Simulation summary

formula  system  method  remark  migration barrier of the Cl interstitial or interstitialcy (along [1-12]) [eV]
Cl diffusion along the Mo(110)/Ti(0001) coincidence interface  CSL-type match of 15:14 surface cells, in-plane rotation 0.4°, Ti strain 1.4% and -0.6%  DFT-PBEsol  the same calculation in r2SCAN missed its lab check; an idealized interface; metastable, as the host can rebuild around the defect; the defect probably lies lower away from the interface; not relaxed in its magnetic state; the interface's composition is only metastable; a lower structure of the clean boundary exists  1.70